When a C atom (in C9H24HfN3O3; bonded to 3 H and N; one of 3 alike) of the adsorbed product of the step O-Hf(NEtMe)3* + O3 → O-Hf(NEtMe)2(NMeCHMe-OOOH)* (earlier: Hf(NEtMe)4 binds at O-H and loses NEtMe as HNEtMe) on (101) face of alpha-cristobalite SiO₂ carrying 4.9 hydroxyls per square nanometre as single silanols (θ = 0.61 nm⁻²) is calculated with r²SCAN ΔSCF on r²SCAN+rVV10 geometries (remark: not checked against measurements; the product may have lower forms), the C 1s BE shift with respect to C attached to 3 H and one N in gas-phase tetrakis(ethylmethylamino)hafnium is 0.06 eV, the initial-state contribution to the C 1s core-level shift relative to C bonded to 3 H and N in gas-phase Hf(NEtMe)4 is 0.49 eV and the screening contribution to the C 1s binding energy shift with respect to C bound to 3 H and N in gaseous TEMAH is -0.43 eV.